DFT results

Within r²SCAN+rVV10, wurtzite GaN alloyed with Sb at 8.33% of the cation sites (fully relaxed Ga44Sb4N48 supercell, one special quasi-random structure) (remark: not checked against measurements) is found to have a static dielectric tensor component ε_11 = ε_22 at constant strain (3 ∥ c) of 12.31 and a static dielectric constant along c at fixed strain of 13.76. Within transition-state theory on r²SCAN+rVV10 (no better than guessing on published processes), the initial uptake of bis(2,4-dimethylpentadienyl)ruthenium with no inhibitor on (100)-oriented Si substrate (2×1, every dimer atom bonded to one H) relative to an amorphous SiO2 substrate (4.1 OH/nm²) (partial pressure of the precursor: 10 Pa) (remark: this method missed its lab check on sticking probabilities; first steps on ideal surfaces, not a film's selectivity; one patch of a glass that a learned potential made; the slab has a lower form; this approach missed its lab check on selectivity; uptake on H-terminated Si may be too low; uptake on SiO2 is rough) is found to have a log10 of the ratio of the uptake rate on H-terminated Si to that on SiO2 at 150 °C of -8.6, a log10 of the ratio of the uptake rate on H-terminated Si to that on SiO2 at 250 °C of -8.4 and a log10 of the ratio of the uptake rate on H-terminated Si to that on SiO2 at 350 °C of -7.5. orthorhombic CuSe2 (r2SCAN-relaxed structure, c < a < b) was studied in LAK, where its product of bulk resistivity and electron mean free path for current along a, with constant mean free path equals 11.2 ×10⁻¹⁶ Ω m², its ρ₀λ product along b (constant mean free path approximation) equals 16.0 ×10⁻¹⁶ Ω m², its ρ₀λ product along c (constant mean free path approximation) equals 14.7 ×10⁻¹⁶ Ω m² and its resistivity-mean free path product ρλ in the constant-λ approximation (from the orientationally averaged conductivity) equals 13.6 ×10⁻¹⁶ Ω m². Within HSE06 on r²SCAN+rVV10 geometries, polar orthorhombic (Pca21) HfO2 ((101) film at -1% biaxial strain, lowest unconstrained path found for polarization reversal in 32 formula units) (remark: not checked against measurements) is found to have a ferroelectric switching barrier of 65.6 meV per formula unit. Within r²SCAN+rVV10//rev-vdW-DF2, ZnCl2* dissociation to ZnCl* + Cl* at the (111) surface of copper (remark: the same calculation in rev-vdW-DF2 missed its lab check; the saddle is mainly another motion than the bond's breaking) is found to have an activation barrier relative to the adsorbed reactant of 0.06 eV and an E_a,app (from the gas-phase reactant) of -1.62 eV. Within r²SCAN-D4/SMD//B3LYP-D4, the aqueous cleavage of the Si-O bond of SiF3-OSi(CH3)3 (a cluster model of a silylated oxide or low-k film) by F⁻ (3 further explicit waters, etchant at 1 mol/L, associative path) (remark: this method missed its lab check; the change with temperature is unreliable) is found to have a lg(k/s⁻¹) per bond from Eyring theory at 80 °C and c(etchant) = 1 mol/L of 6.7. Within r²SCAN-D4/SMD//B3LYP-D4 with no outer waters, the aqueous conversion of [VOF(OH)2] (tetrahedral, singlet) to [VO2F(H2O)2] (trigonal bipyramidal, singlet) (stoichiometry completed with H₂O(l)) (remark: not checked against measurements) is found to have a standard Gibbs energy change (ΔG°, 25 °C) of 27.2 kJ mol⁻¹. Within scalar-relativistic r²SCAN, an isolated system of one neutral boron atom and one neutral technetium atom (state: lowest found, ratio: interaction energy / unscreened nuclear repulsion energy) (remark: not checked against measurements; r2SCAN's free Tc atom has a configuration that isn't the lowest in CCSD(T)) is found to have a screening function φ(1.3 Å) of 0.000857, a screening function φ(1.4 Å) of -0.000489 and a screening function φ(1.5 Å) of -0.00139. The reaction Ge2H5* → GeH* + GeH4(g) (elimination from an adsorbed fragment; the group's GeH3 leaves with one of its own H atoms) at two bonded surface atoms (Ge-Ge2H5 and Ge-H) on otherwise hydrogen-covered silicon (110) surface (surface supercell of 1.25 nm²) was studied in r²SCAN+rVV10 (remark: the saddle covers only part of the step), where its transition-state interatomic distance of the Ge–H bond made in the reaction equals 2.00 Å, its d(Ge–Ge) at the TS (bond cleaved) equals 2.71 Å, its d(Ge–H) at the TS (bond cleaved) equals 1.59 Å and its lower bound on ν_imag at the transition state equals 430 cm-1. interstitial O at the coincidence interface of B20 CoSi(001) with Ta-terminated WC-type TaN(0001) (one solute atom per 1.54 nm², with TaN strained -0.5% and -1.5% to fit a 8:21 surface-cell match at 0° rotation) was studied in r2SCAN (remark: not checked against measurements; an idealized interface, with no sites tried inside the TaN; may not be fully relaxed; the host has moments that may be an artifact; the interface was relaxed in a higher electronic state; the conductor would break within itself first), where its energy to move a solute from an interstitial site in bulk CoSi to the CoSi fracture surface (negative if bound) equals -4.10 eV. Tc on Ga's site in InGaZnO4 [P2/m] (with its cations ordered, net spin 3 μB at charge +1 and 4 μB at charge 0) was studied in DD-r²SCAN (remark: such barriers missed their lab check, and real ones can be far lower), where its classical electron capture barrier at charge +1 from the configuration coordinate diagram equals 0.04 eV, its Marcus-theory energy barrier to electron capture, initial charge +1 equals 0.03 eV, its height of the crossing point above the initial-state minimum in the configuration coordinate diagram, hole capture at q = 0 equals 0.66 eV and its hole capture barrier from Marcus theory (initial charge state 0) equals 0.49 eV. Within rev-vdW-DF2//r²SCAN+rVV10, the reaction [C11H19O2]* + RuO4 → [C11H19O2]O2RuO2* at a full inhibitor layer of 2,2,6,6-tetramethyl-3,5-heptanedione (enol) (bound by Hthd + OH* → C11H19O2* + H2O; 1.4 per nm²), less one molecule per cell, on amorphous SiO2 with 4.1 OH per nm² (1.45 nm² cell) (remark: not checked against measurements; an unconfirmed saddle; one patch of a glass that a learned potential made; the slab has a lower form) is found to have a ΔE‡ relative to the separated reactants of -0.08 eV and a transition-state energy relative to the adsorbed state of 0.31 eV. the aqueous equilibrium [SbCl2(OH)2]⁻ + H2O ⇌ [SbCl2(OH)3]²⁻ + H⁺ was studied in PBE0-D3(BJ)/SMD//B3LYP-D4 with no outer waters and a literature proton hydration energy (remark: the same calculation in ωB97M-V/SMD missed its lab check; the method's mean absolute error on like measurements is 4.1 log units), where its pK_a at 25 °C equals 13.9. B4ReY [Pbam] (r2SCAN-relaxed structure, c < a < b) was studied in r²SCAN with spin–orbit coupling + Boltzmann transport with a constant mean free path (remark: the same calculation in r2SCAN missed its lab check; the mean Hall coefficient's sign depends on the scattering that is assumed), where its ordinary low-field Hall coefficient R_H for B ∥ a at 295 K (negative for electrons) equals 5.73 ×10⁻¹⁰ m³/C, its weak-field ordinary Hall coefficient at 295 K with the magnetic field along the b axis equals -1.25 ×10⁻¹⁰ m³/C, its low-field ordinary R_H (295 K, H ∥ c) equals -1.43 ×10⁻¹⁰ m³/C and its orientationally averaged weak-field ordinary Hall coefficient at 295 K equals 1.02 ×10⁻¹⁰ m³/C. the aqueous cleavage of the Si-Si bond of SiH2(SiH3)-SiH3 (a cluster model of silicon) by HF2⁻ (3 further explicit waters, etchant at 1 mol/L, associative path) was studied in ωB97M-V/SMD//B3LYP-D4 (remark: this method missed its lab check; the change with temperature is unreliable; rough, as its top isn't a saddle), where its Gibbs energy of activation at 80 °C taken as the largest increase from the reactants or any preceding minimum equals 113.4 kJ mol⁻¹ and its lg(k/s⁻¹) per bond from Eyring theory at 80 °C and c(etchant) = 1 mol/L equals -3.9. the reaction Mo(PhEt)2* → Mo(cyclo[C(CHCH3)CHCHCHCHCH])(PhEt)* + H* on Mo(321) (PhEt: ethylbenzene) was studied in harmonic transition-state theory on optB88-vdW//rev-vdW-DF2 (remark: the same calculation in rev-vdW-DF2 missed its lab check on barriers), where its log10 of the forward rate constant in s⁻¹ at 200 °C equals 8.4, its log10 of the forward rate constant in s⁻¹ at 300 °C equals 9.1, its log10 of the forward rate constant in s⁻¹ at 400 °C equals 9.6 and its log10 of the reactive sticking coefficient at 300 °C equals 0.0. Within r²SCAN+rVV10, Si(OEt)4 adsorbed on fluorinated wurtzite ZnO(10-10), with 11.9 F per nm² (molecularly adsorbed at 0.50 per nm²) (remark: the surface is metastable, as it has a lower form; a bond of the surface opens) is found to have a Bader net charge on the adsorbed molecule or its fragments of 0.19 e and a shift in the local vacuum level above the surface upon adsorption of -0.84 eV. Within PBEsol, the Al-site vacancy at the Al/Ni-terminated surface of the CsCl-type NiAl(211) slab (unreconstructed surface) (remark: not checked against measurements) is found to have an E_f^eff at 300 °C (relative to stoichiometric bulk) of 0.74 eV. the Rh vacancy on fcc Rh(111) (in a larger cell of 150 sites, ideal cut) was studied in RPBE (remark: not checked against measurements), where its formation energy referenced to the bulk equals 1.20 eV. an O vacancy in a stack of monoclinic HfO2(010) between TiN(001) electrodes with 3.7 more O per nm² (9.2 Å from the electrode's outer plane at interface 2, in the monoclinic HfO2, at a site bonded to 3 Hf, 9.4×10¹³ per cm²) was studied in r2SCAN (remark: one site in one model; includes a wider rearrangement of the stack; a lone defect's would differ; not checked against measurements), where its E_f at the electrode's E_F (O2 molecule reference) equals 6.11 eV, its ΔE_scav for this O taking an inner N site of the electrode, with the N displaced towards or into the interface, negative if favorable equals 7.03 eV, its energy to transfer this site's O onto an already vacant N site of the electrode (negative if energetically favourable) equals 1.76 eV and its O transfer energy from this site to the nearer interface (negative = favourable) equals 3.75 eV. a single N-for-O substitution in an amorphous oxide with cation composition In:Ga:Zn = 2:3:1 (per-site values, averaged) was studied in HSE06 (remark: a learned potential made the glass; not checked against measurements, and a related check on crystals missed), where its ε(+/-) − E_v equals 1.61 eV. Within LDA, tetragonal Hf0.5Zr0.5O2:Sc,Ta (P42/nmc, 6.25% Sc and 6.25% Ta relative to all cations) (fully relaxed Hf14Zr14Sc2Ta2O64 supercell, one special quasi-random structure) (remark: the same calculation in r2SCAN+rVV10 missed its lab check) is found to have an average clamped static dielectric constant of 51.9, a smallest principal static relative permittivity, strain-clamped of 19.9, an intermediate principal static dielectric constant (strain-clamped) of 64.1 and a highest principal static k value at fixed strain of 71.7. [Fe(NH3)2(H2O)4]3+ = [Fe(NH3)2(OH)(H2O)3]2+ + H+ (aqueous) was studied in ωB97M-V/C-PCM//B3LYP-D4 with no outer waters and a literature proton hydration energy (remark: the same calculation in ωB97M-V/SMD missed its lab check), where its pK_a at 25 °C equals -12.7. Within ωB97M-V//r²SCAN+rVV10, the reaction N-H* + Hf(NMe2)4 → N-Hf(NMe2)3* + HNMe2 (Hf(NMe2)4 = tetrakis(dimethylamido)hafnium) at a full inhibitor layer of butylamine (bound by BuNH2 → C4H11N*; 1.7 per nm²), less one molecule per cell, on amorphous Si3N4 with 4.3 NH2 and 4.3 NH per nm² (1.16 nm² cell) (remark: not checked against measurements; its edge-sharing tetrahedra may be unusually reactive; one patch of a glass that a learned potential made; the slab has a lower form) is found to have a ΔE‡ relative to the separated reactants of -1.30 eV, a transition-state energy relative to the adsorbed state of 0.49 eV, a TS energy on the inhibited surface relative to that on the uninhibited surface, each at its best site of -0.31 eV, a reaction energy from the separated reactants to the adsorbed products of -1.37 eV and a reaction energy including product desorption, relative to the separated reactants of -1.55 eV. the aqueous conversion of [Ti(H2PO2)(OH)3(H2O)2] (distorted octahedral, singlet, ligand bound by 1 O) to [Ti(H2PO2)(OH)3] (tetrahedral, singlet, ligand bound by 1 O) (balanced by liquid water; ligand, in any protonation state: hypophosphite) was studied in r²SCAN-D4/SMD//B3LYP-D4 with no outer waters (remark: not checked against measurements), where its standard Gibbs energy change (ΔG°, 25 °C) equals 19.6 kJ mol⁻¹. Within PBEsol on HSE06 geometries, a pair made of a N dopant on a C site and the C vacancy (N(C)–V(C)) in 4H-CSi (4H polytype, charge 0, spin 1/2, on the hexagonal site of C and the quasi-cubic site of C, about Cs symmetry, nucleus: Si with 4 C at 1.87 to 1.90 Å, 3.06 Å from the atom with the most spin, mean of 2 alike) is found to have a net unpaired spin inside the atomic Voronoi polyhedron of 0.013 electrons. Al9Rh2 [P21/c] was studied in rev-vdW-DF2, where its enthalpy of formation at 298 K (harmonic approximation) equals -0.499 eV per atom. Within rev-vdW-DF2, HCl on θ-TaN(0001) with a full NH layer in place of the next N layer (coverage 1.12 per nm², reacted: split into Cl (unbound) and H (on N), 1 Cl-H bond opened) (remark: not checked against measurements; an idealized termination; other products may be lower) is found to have a reactive adsorption energy relative to the gas-phase molecule (negative = exothermic) of -0.45 eV. Within rev-vdW-DF2, atomic Cl on the Si-terminated tetragonal MoSi2(112) surface (1.2 Cl/nm², most stable site) (remark: this method missed its lab check on pure metals) is found to have an adsorption energy (Cl taken from gaseous HCl minus ½ H2, negative if exothermic) of -1.52 eV. Within scalar-relativistic r²SCAN, an isolated system of one neutral helium atom and one neutral iodine atom (spin-polarized (unrestricted), lowest state found) is found to have a ⟨S^2⟩ at 0.8 Å separation of 0.76, a ⟨S^2⟩ at 0.9 Å separation of 0.76, a ⟨S^2⟩ at 1 Å separation of 0.75, a ⟨S^2⟩ at 1.1 Å separation of 0.75, a ⟨S^2⟩ at 1.2 Å separation of 0.75 and a ⟨S^2⟩ at 1.3 Å separation of 0.75. Within PBE0-D3(BJ), the gas-phase reaction TaH(NMe2)4 → Ta(NMe2)3 + HNMe2 (remark: not checked against measurements; the saddle lies below the separated products) is found to have a ΔH‡_298K for a single step of 198.7 kJ mol⁻¹ and an activation entropy ΔS‡ at T = 298 K and p = 1 bar for a single step of 13 J/(mol K). Within transition-state theory on rev-vdW-DF2//r²SCAN+rVV10, HfCl4 adsorbed on a full inhibitor layer of benzaldehyde (bound by benzaldehyde → C7H5O* + ½ H2; 2.5 per nm²), less one molecule per cell, on bare ruthenium(0001) (supercell area of 1.57 nm²) (remark: not checked against measurements; with estimated vibrations) is found to have an activation energy for molecular desorption from the Arrhenius equation at 250 °C of 1.22 eV, a log10[k_des,mol (s⁻¹)] at 150 °C of 3.0, a log10[k_des,mol (s⁻¹)] at 250 °C of 5.8 and a log10[k_des,mol (s⁻¹)] at 350 °C of 7.7.